{"compound": "Cu", "space_group": "Fm-3m", "system": "+3% uniaxial strain along [001], other dimensions held", "method": "PBEsol", "density of states within about 0.2 eV of the Fermi energy [states/eV per atom]": 0.304, "average Fermi velocity [10⁵ m/s]": 10.83, "energy relative to the unstrained structure [meV/atom]": 6.162, "σ (uniaxial, tension positive) [GPa]": 5.729}
{"compound": "antiperovskite Sr3SnO", "space_group": "Pm-3m", "system": "-3% biaxial strain in the (001) plane", "method": "LDA", "cell volume per atom [A^3/atom]": 24}
{"compound": "In8Al", "space_group": "I4/mmm", "method": "HSE06", "ΔEf [eV atom⁻¹]": 0.1}
{"compound": "Nd₂FeCoO₆", "space_group": "P4/mmm", "system": "under 15 GPa", "method": "PBEsol", "cell volume per atom [A^3/atom]": 10}
{"compound": "CTe₂", "space_group": "Cmce", "method": "vdW-DF-C09", "min. optical phonon freq. at Γ (imag. as negative) [cm⁻¹]": 45.19}
{"compound": "Sn₃Ge₄SeTe₆", "space_group": "C2/m", "method": "PET-OMat-S (machine-learned potential)", "min. optical phonon freq. at Γ (imag. as negative) [cm⁻¹]": -86.55}
{"compound": "Ba₂InGaO₅", "space_group": "Cm", "method": "r2SCAN", "computed band gap Eg [eV]": 2.5}
{"compound": "Sc2YAlN4", "space_group": "P4mm", "method": "HSE06", "cell volume per atom [A^3/atom]": 12}
{"compound": "Ba₄PBiS", "space_group": "I4mm", "method": "PBEsol", "electron band mass [m0]": 0.26}
{"compound": "MnZn₂", "space_group": "Pmn2₁", "method": "SevenNet-l3i5 (machine-learned potential)", "cell volume per atom [A^3/atom]": 14}
{"compound": "Zr₆C₂O", "space_group": "P4₂/mnm", "system": "cell parameters taken from Ti₆C₂O", "method": "r2SCAN", "density of states within about 0.4 eV of the Fermi energy [states/eV per atom]": 0.469}
{"compound": "In₄Al₂Sb₃As₃", "space_group": "P4̄m2", "system": "+1.2% equibiaxial strain in (001)", "method": "optB88-vdW", "computed band gap Eg [eV]": 0.0}
{"compound": "FrRb2VTe4", "space_group": "I-42m", "method": "PET-MAD-S 1.6 (machine-learned potential)", "second-order elastic constant C11 [GPa]": 26.82, "second-order elastic constant C12 [GPa]": 5.75, "second-order elastic constant C13 [GPa]": 4.42, "second-order elastic constant C33 [GPa]": 25.57, "second-order elastic constant C44 [GPa]": -2.31}
{"compound": "Ru₂NiAgAl₂", "space_group": "P4mm", "system": "under 5 GPa", "method": "PBEsol", "computed band gap Eg [eV]": 0.0}
{"compound": "Sr2MnO3", "space_group": "C2/c", "system": "+2% biaxial strain in the (001) plane, other dimensions held", "method": "r2SCAN", "remark": "not the ground state", "electron band mass [m0]": 0.39}
{"compound": "SrBa₂Te₃", "space_group": "P3̄m1", "method": "HSE06", "electron band mass [m0]": 0.36}
{"compound": "CoIn₂", "space_group": "Fm3̄m", "method": "PET-OMat-S (machine-learned potential)", "G_VRH [GPa]": 32.09, "Hill Young's modulus EH [GPa]": 85.01, "second-order elastic constant C11 [GPa]": 130.9, "second-order elastic constant C12 [GPa]": 55.85, "second-order elastic constant C44 [GPa]": 28.91, "isotropic Poisson ratio (VRH)": 0.325}
{"compound": "Ti4AlSnC2", "space_group": "P-6m2", "system": "on the lattice of Ti4AlGeC2", "method": "LDA", "computed band gap Eg [eV]": 0.0}
{"compound": "SrPdCu₄", "space_group": "P6̄m2", "system": "biaxially strained by +1.5% in the (0001) plane, cell otherwise fixed", "method": "BLYP", "computed band gap Eg [eV]": 0.0}
{"compound": "Cd₅ZnS₂Te₄", "space_group": "Cm", "system": "+3% equibiaxial strain in (001)", "method": "MN15", "computed direct band gap [eV]": 2.059}
{"compound": "TiTaNbMo₆", "space_group": "P312", "system": "+0.75% equibiaxial strain in (0001)", "method": "r2SCAN", "density of states within about 0.2 eV of the Fermi energy [states/eV per atom]": 0.704, "energy relative to the unstrained structure [meV/atom]": 1.485, "mean in-plane stress σ∥ (positive = tensile) [GPa]": 2.027}
{"compound": "Fe₂TlTe₃", "space_group": "Cmcm", "system": "AFM ↑↑↓↓", "method": "HSE06", "net magnetic moment μ [μB per atom]": 0.0}
{"compound": "Ag3TaSSe3", "space_group": "R3m", "system": "-2% biaxial strain in the (11-20) plane", "method": "HSE06", "remark": "doubtful", "electron band mass [m0]": 0.58}
{"compound": "AuZrPO₅", "space_group": "C2/c", "method": "r2SCAN", "ΔEf [eV atom⁻¹]": -2.4}